DFT results

MACE-MPA-0 (machine-learned potential) predicts that a neutral V_Hf center (next to 2 C and 4 N) in Hf3ZrCN3 in I4mm (32-atom cell, μ_i = μ_i(pure element)) has a defect formation energy of 3.77 eV. r2SCAN predicts that HfZrTiGeO8 in I-4 has a bulk modulus of 226 GPa.